Computed values

Task: estimate the HSEsol result for cubic Ti-Nb-Mo-Cu compound TiNbMoCu in #216 (-0.5% biaxial strain in the (001) plane).
Answer: lowest Γ-point phonon frequency excluding acoustic modes (imaginary reported as negative) 178.8 cm⁻¹